Computed values

| formula | space group | system | functional | remark | computed VBM–CBM gap [eV] |
|---|---|---|---|---|---|
| Sn<sub>2</sub>PbBaO<sub>6</sub> | Amm2, orthorhombic | -1.6% biaxial strain in the (001) plane | PBE | doubtful | 0.90 |